Calculated properties

β-tin-type InSb, (100) facet, 5.8-Å-thick slab by PBEsol+D3(BJ) -> work function 4.41 eV; vs lab value: InSb (zinc blende, F-43m): work function = 4.77 eV
Ti2C in R-3m, (11-20) surface, 4.6 Å film by PBE+rVV10L -> work function 3.37 eV
L12 AlFe$_{3}$, (111) facet, 6.2-Å-thick slab by r²SCAN+rVV10 -> work function 4.87 eV
HfNi$_{2}$Si$_{2}$ in I4/mmm, (100) facet, 5.6-Å-thick slab by PBE -> work function 4.41 eV
VN in F$\bar{4}$3m, (110) facet, 4.6-Å-thick slab by PBEsol -> work function 4.33 eV; vs lab value: VN (Fm-3m): work function = 3.56 eV
ordered InP$_{0.5}$As$_{0.5}$ in R$\bar{3}$m, (11$\bar{2}$0) facet, 5.9-Å-thick slab by MS2 -> work function 4.66 eV
HfMoSi in Pnma, (010) facet, 5.2-Å-thick slab by PBE -> work function 4.04 eV
hexagonal VSi$_{2}$, (0001) facet, 10.5-Å-thick slab by PBEsol -> work function 4.19 eV; vs lab value: VSi2 (P6222): work function = 3.2 eV (298 K)
Zr$_{4}$PtZn, (100)-cut slab, thickness ≈ 11 Å, indexed as {001} in the underlying tetragonal cell, Ti substituted for the outermost Zr by PBEsol -> work function 3.85 eV
MnNiTe$_{2}$ in P$\bar{3}$m1, (10$\bar{1}$0) facet, 6.9-Å-thick slab by MS2 (remark: doubtful) -> work function 4.71 eV
TaS$_{2}$, Se-for-S substitution in a sheet, substituted fraction x = 1/24 by PBEsol -> work function 5.09 eV
PtNiGeSi in Pmn2$_{1}$, (100) facet, 5.2-Å-thick slab by PBE -> work function 4.63 eV
AgCuIn$_{4}$ in I422, (100) facet, 13.5-Å-thick slab by PBEsol -> work function 4.06 eV
LaY in P6$_{3}$/mmc, (10$\bar{1}$0) facet, 12.7-Å-thick slab by PBEsol -> work function 3.25 eV
SnGeSSe3, Al substituting for Ge in a sheet, 16.7% Al by r²SCAN (remark: doubtful) -> work function 6.20 eV
V2SeS in Pmmn, (100) surface, 4.8 Å film by PBEsol -> work function 4.26 eV
rock salt NiO, (001) facet, 6.1-Å-thick slab by PBE (remark: not the ground state) -> work function 4.15 eV; vs lab value: NiO (NaCl type, Fm-3m): work function = 5.55 eV
LuBa$_{2}$Cu$_{3}$O$_{6}$ in P4/mmm, (101) facet, 7.2-Å-thick slab by r²SCAN+D4 -> work function 3.27 eV
TaVN2 in P-6m2, (11-20) surface, 8.5 Å film by PBEsol -> work function 4.18 eV
MnCo in P$\bar{6}$m2, (11$\bar{2}$0) facet, 4.9-Å-thick slab by PBE (remark: doubtful) -> work function 4.46 eV
covellite CuS in P63/mmc, (0001) surface, 13.7 Å film by BLYP -> work function 3.46 eV
Ni$_{2}$AuInBi in P3m1, (11$\bar{2}$0) facet, 4.4-Å-thick slab by LDA -> work function 4.57 eV
IrSn$_{2}$ in Fm$\bar{3}$m, (111) facet, 7.3-Å-thick slab by LDA -> work function 4.51 eV
NiAs-type AuSn, (10$\bar{1}$0) facet, 15.3-Å-thick slab by r²SCAN+D3(BJ)-ATM -> work function 4.29 eV
half-Heusler MnNiAs, (110) facet, 6.0-Å-thick slab by r²SCAN -> work function 4.49 eV
HfTiN in Cmmm, (010) surface, 3.7 Å film by PBEsol -> work function 3.80 eV
MgHg$_{2}$, (001)-cut slab, thickness ≈ 14 Å, indices referred to the ordered cell, Pb substituted for the outermost Hg by vdW-DF-C09 -> work function 3.57 eV
ordered Ba$_{0.5}$Ca$_{0.5}$ in Pm$\bar{3}$m, (110) facet, 9.8-Å-thick slab by PBEsol -> work function 2.55 eV
MoVS$_{4}$ in Pmma, two-dimensional crystal, layer count 2 by LDA -> work function 6.12 eV
VHfTaSe$_{6}$ in R3, two-dimensional crystal, layer count 2 by PBE+D3(BJ) -> work function 5.09 eV
Ti$_{2}$Cu in I4/mmm, (100) facet, 5.8-Å-thick slab by vdW-DF-C09 -> work function 3.10 eV
ZrBrCl in P4/nmm, (100) facet, 11.6-Å-thick slab by PBE -> work function 3.81 eV